DFT results

[PBEsol] TiSi2 (space group Fddd), randomly placed Ru atoms on Ti sites, 6.2 per 100 lattice sites, or 19% of the Ti sites: typical spacing from one ruthenium atom to the closest other ruthenium atom = 4.14 angstrom, typical separation of Ru from its nearest Ti neighbour = 3.14 angstrom, typical separation of Ru from its nearest Si neighbour = 2.50 angstrom, typical spacing from one titanium atom to the closest other titanium atom = 3.14 angstrom, typical separation of Ti from its nearest Si neighbour = 2.52 angstrom, typical spacing from one silicon atom to the closest other silicon atom = 2.49 angstrom